Calculated properties

KCu₂VS₄ (space group Ama2); r2SCAN (remark: signs depend on the cell's orientation); piezoelectric polarisation per unit strain, e15 0.46 C/m²; piezoelectric polarisation per unit strain, e24 0.08 C/m²; piezoelectric polarisation per unit strain, e31 0.09 C/m²; piezoelectric polarisation per unit strain, e32 0.02 C/m²; piezoelectric polarisation per unit strain, e33 0.15 C/m²
SnV₄O₁₂ (space group C2); r2SCAN (remark: signs depend on the cell's orientation); piezoelectric polarisation per unit strain, e34 0.16 C/m²; piezoelectric polarisation per unit strain, e36 -0.15 C/m²
Sr₂ScAlSe₅ (space group Cmc2₁); r²SCAN+rVV10 and r²SCAN (remark: signs depend on the cell's orientation); piezoelectric polarisation per unit strain, e15 0.13 C/m²; piezoelectric polarisation per unit strain, e24 0.01 C/m²; piezoelectric polarisation per unit strain, e31 0.05 C/m²; piezoelectric polarisation per unit strain, e32 0.30 C/m²; piezoelectric polarisation per unit strain, e33 0.02 C/m²
NaNbS₆ (space group Cc); r2SCAN (remark: signs depend on the cell's orientation); piezoelectric polarisation per unit strain, e11 -0.25 C/m²; piezoelectric polarisation per unit strain, e12 0.05 C/m²; piezoelectric polarisation per unit strain, e13 0.10 C/m²; piezoelectric polarisation per unit strain, e15 0.14 C/m²; piezoelectric polarisation per unit strain, e24 -0.05 C/m²; piezoelectric polarisation per unit strain, e26 0.01 C/m²
ordered MgSe₀.₅S₀.₅ (space group I4̄2d); r2SCAN (remark: signs depend on the cell's orientation); piezoelectric polarisation per unit strain, e14 -0.26 C/m²; piezoelectric polarisation per unit strain, e36 -0.26 C/m²
CuBeGaSe₃ (space group Cm); r2SCAN (remark: signs depend on the cell's orientation); piezoelectric polarisation per unit strain, e11 0.03 C/m²; piezoelectric polarisation per unit strain, e12 -0.07 C/m²; piezoelectric polarisation per unit strain, e13 -0.05 C/m²; piezoelectric polarisation per unit strain, e15 0.00 C/m²; piezoelectric polarisation per unit strain, e24 0.17 C/m²; piezoelectric polarisation per unit strain, e26 -0.08 C/m²
AgInSnTe₄ (space group I4̄); r²SCAN+rVV10 and r²SCAN (remark: signs depend on the cell's orientation); piezoelectric polarisation per unit strain, e14 0.12 C/m²; piezoelectric polarisation per unit strain, e15 0.12 C/m²; piezoelectric polarisation per unit strain, e31 0.10 C/m²; piezoelectric polarisation per unit strain, e36 0.16 C/m²
defect chalcopyrite HgGa2Se4 (space group I-4); r²SCAN+rVV10 and r²SCAN (remark: signs depend on the cell's orientation); piezoelectric polarisation per unit strain, e14 0.27 C/m²; piezoelectric polarisation per unit strain, e15 -0.13 C/m²; piezoelectric polarisation per unit strain, e31 -0.04 C/m²; piezoelectric polarisation per unit strain, e36 0.23 C/m²
BaAg₂SiSe₂S₂ (space group C2); r²SCAN+rVV10 and r²SCAN (remark: signs depend on the cell's orientation); piezoelectric polarisation per unit strain, e34 0.08 C/m²; piezoelectric polarisation per unit strain, e36 0.17 C/m²
AgCu₃In₄Te₈ (space group P1); r²SCAN+rVV10 and r²SCAN (remark: signs depend on the cell's orientation); piezoelectric polarisation per unit strain, e21 0.00 C/m²; piezoelectric polarisation per unit strain, e22 0.00 C/m²; piezoelectric polarisation per unit strain, e23 0.00 C/m²; piezoelectric polarisation per unit strain, e24 0.00 C/m²; piezoelectric polarisation per unit strain, e25 -0.04 C/m²; piezoelectric polarisation per unit strain, e26 0.03 C/m²
CaAlSiH (space group P3m1); r2SCAN (remark: signs depend on the cell's orientation); piezoelectric polarisation per unit strain, e15 -0.14 C/m²; piezoelectric polarisation per unit strain, e22 0.39 C/m²; piezoelectric polarisation per unit strain, e31 0.01 C/m²; piezoelectric polarisation per unit strain, e33 -1.03 C/m²
alpha′-Ga₂S₃ (space group Cc); r2SCAN (remark: signs depend on the cell's orientation); piezoelectric polarisation per unit strain, e31 -0.11 C/m²; piezoelectric polarisation per unit strain, e32 -0.16 C/m²; piezoelectric polarisation per unit strain, e33 0.10 C/m²; piezoelectric polarisation per unit strain, e35 -0.09 C/m²
ScNbPt2Sn2 (space group Pmn21); r2SCAN (remark: signs depend on the cell's orientation); piezoelectric polarisation per unit strain, e15 0.18 C/m²; piezoelectric polarisation per unit strain, e24 -0.13 C/m²; piezoelectric polarisation per unit strain, e31 0.11 C/m²; piezoelectric polarisation per unit strain, e32 -0.16 C/m²; piezoelectric polarisation per unit strain, e33 0.03 C/m²
Ca₂CuRh₃O₈ (space group Cm); PBEsol+U (remark: signs depend on the cell's orientation); piezoelectric polarisation per unit strain, e11 0.12 C/m²; piezoelectric polarisation per unit strain, e12 0.26 C/m²; piezoelectric polarisation per unit strain, e13 -0.22 C/m²; piezoelectric polarisation per unit strain, e15 0.76 C/m²; piezoelectric polarisation per unit strain, e24 0.36 C/m²; piezoelectric polarisation per unit strain, e26 0.31 C/m²
CaLaCrTiO₆ (space group Pc); r²SCAN+U and HSE06 (remark: signs depend on the cell's orientation); piezoelectric polarisation per unit strain, e31 -0.11 C/m²; piezoelectric polarisation per unit strain, e32 0.12 C/m²; piezoelectric polarisation per unit strain, e33 0.09 C/m²; piezoelectric polarisation per unit strain, e35 0.00 C/m²
AgIn₄AlTe₈ (space group P4̄2m); r²SCAN+rVV10 and r²SCAN (remark: signs depend on the cell's orientation); piezoelectric polarisation per unit strain, e14 -0.15 C/m²; piezoelectric polarisation per unit strain, e36 -0.20 C/m²
BaAgAuGeS₄ (space group C2); r²SCAN+rVV10 and r²SCAN (remark: signs depend on the cell's orientation); piezoelectric polarisation per unit strain, e14 0.13 C/m²; piezoelectric polarisation per unit strain, e16 0.16 C/m²; piezoelectric polarisation per unit strain, e21 -0.01 C/m²; piezoelectric polarisation per unit strain, e22 -0.09 C/m²; piezoelectric polarisation per unit strain, e23 0.08 C/m²; piezoelectric polarisation per unit strain, e25 0.05 C/m²
MgIn₂GeO₆ (space group R3); r2SCAN (remark: signs depend on the cell's orientation); piezoelectric polarisation per unit strain, e11 -0.22 C/m²; piezoelectric polarisation per unit strain, e14 0.08 C/m²; piezoelectric polarisation per unit strain, e15 -0.27 C/m²; piezoelectric polarisation per unit strain, e22 0.02 C/m²; piezoelectric polarisation per unit strain, e31 -0.64 C/m²; piezoelectric polarisation per unit strain, e33 -1.72 C/m²
ZnTiSiO5 (space group Cc); r2SCAN (remark: signs depend on the cell's orientation); piezoelectric polarisation per unit strain, e11 -1.05 C/m²; piezoelectric polarisation per unit strain, e12 -0.33 C/m²; piezoelectric polarisation per unit strain, e13 0.62 C/m²; piezoelectric polarisation per unit strain, e15 -1.11 C/m²; piezoelectric polarisation per unit strain, e24 -0.03 C/m²; piezoelectric polarisation per unit strain, e26 -0.08 C/m²
Au2SeS (space group Cm); r²SCAN+rVV10 and r²SCAN (remark: signs depend on the cell's orientation); piezoelectric polarisation per unit strain, e11 -0.16 C/m²; piezoelectric polarisation per unit strain, e12 -0.05 C/m²; piezoelectric polarisation per unit strain, e13 -0.14 C/m²; piezoelectric polarisation per unit strain, e15 -0.04 C/m²; piezoelectric polarisation per unit strain, e24 -0.13 C/m²; piezoelectric polarisation per unit strain, e26 -0.13 C/m²
FeSi₄As₄ (space group P1); r2SCAN (remark: signs depend on the cell's orientation); piezoelectric polarisation per unit strain, e21 -0.04 C/m²; piezoelectric polarisation per unit strain, e22 0.08 C/m²; piezoelectric polarisation per unit strain, e23 0.07 C/m²; piezoelectric polarisation per unit strain, e24 0.00 C/m²; piezoelectric polarisation per unit strain, e25 0.05 C/m²; piezoelectric polarisation per unit strain, e26 0.05 C/m²
Sr₄SbPO (space group I4mm); r²SCAN+rVV10 and r²SCAN (remark: signs depend on the cell's orientation); piezoelectric polarisation per unit strain, e15 -0.07 C/m²; piezoelectric polarisation per unit strain, e31 -0.09 C/m²; piezoelectric polarisation per unit strain, e33 0.62 C/m²
MnInTaO₆ (space group P4₂nm); r²SCAN+U and HSE06 (remark: signs depend on the cell's orientation); piezoelectric polarisation per unit strain, e15 -0.33 C/m²; piezoelectric polarisation per unit strain, e31 -0.35 C/m²; piezoelectric polarisation per unit strain, e33 -0.07 C/m²
Ga₃PSe₃ (space group Pmn2₁); r2SCAN (remark: signs depend on the cell's orientation); piezoelectric polarisation per unit strain, e15 0.24 C/m²; piezoelectric polarisation per unit strain, e24 0.18 C/m²; piezoelectric polarisation per unit strain, e31 0.14 C/m²; piezoelectric polarisation per unit strain, e32 0.07 C/m²; piezoelectric polarisation per unit strain, e33 0.03 C/m²
KPrSiSe₄ (space group P2₁); r²SCAN+rVV10 and r²SCAN (remark: signs depend on the cell's orientation); piezoelectric polarisation per unit strain, e34 -0.04 C/m²; piezoelectric polarisation per unit strain, e36 0.04 C/m²
K₂Hg₃Ge₂S₈ (space group C2); r²SCAN+rVV10 and r²SCAN (remark: signs depend on the cell's orientation); piezoelectric polarisation per unit strain, e14 0.07 C/m²; piezoelectric polarisation per unit strain, e16 -0.04 C/m²; piezoelectric polarisation per unit strain, e21 -0.03 C/m²; piezoelectric polarisation per unit strain, e22 0.05 C/m²; piezoelectric polarisation per unit strain, e23 0.08 C/m²; piezoelectric polarisation per unit strain, e25 0.03 C/m²
NaSbP2S6 (space group P21); r2SCAN (remark: signs depend on the cell's orientation); piezoelectric polarisation per unit strain, e34 0.08 C/m²; piezoelectric polarisation per unit strain, e36 -0.01 C/m²
SrBiO₂(NO₃) (space group Cm); r2SCAN (remark: signs depend on the cell's orientation); piezoelectric polarisation per unit strain, e11 -0.10 C/m²; piezoelectric polarisation per unit strain, e12 0.03 C/m²; piezoelectric polarisation per unit strain, e13 0.13 C/m²; piezoelectric polarisation per unit strain, e15 0.05 C/m²; piezoelectric polarisation per unit strain, e24 -0.03 C/m²; piezoelectric polarisation per unit strain, e26 -0.04 C/m²
Y₂Ag₂SeS₃ (space group Cm); r2SCAN (remark: signs depend on the cell's orientation); piezoelectric polarisation per unit strain, e31 0.34 C/m²; piezoelectric polarisation per unit strain, e32 -0.28 C/m²; piezoelectric polarisation per unit strain, e33 0.04 C/m²; piezoelectric polarisation per unit strain, e35 -0.01 C/m²
Cu4FeGe2S7 (space group C2); r²SCAN and PBEsol+U (remark: signs depend on the cell's orientation); piezoelectric polarisation per unit strain, e34 0.04 C/m²; piezoelectric polarisation per unit strain, e36 0.03 C/m²
YAuTe₂ (space group Cm); r²SCAN+rVV10 and r²SCAN (remark: signs depend on the cell's orientation); piezoelectric polarisation per unit strain, e11 0.83 C/m²; piezoelectric polarisation per unit strain, e12 0.14 C/m²; piezoelectric polarisation per unit strain, e13 0.12 C/m²; piezoelectric polarisation per unit strain, e15 0.11 C/m²; piezoelectric polarisation per unit strain, e24 -0.54 C/m²; piezoelectric polarisation per unit strain, e26 0.29 C/m²
SrLaON (space group R3m); r2SCAN (remark: signs depend on the cell's orientation); piezoelectric polarisation per unit strain, e15 -1.85 C/m²; piezoelectric polarisation per unit strain, e22 1.21 C/m²; piezoelectric polarisation per unit strain, e31 -0.39 C/m²; piezoelectric polarisation per unit strain, e33 -0.46 C/m²